Computed values

When delafossite PdCoO2 in R-3m (+4.5% shear strain between [1-100] and [0001]) is calculated with DFT (PBEsol), the DOS near E_F (about ±0.2 eV) is 0.167 states/eV per atom, the average Fermi velocity is 5.146 10⁵ m/s, the E(ε) − E(0) is 3.913 meV/atom and the shear stress τ is 2.771 GPa.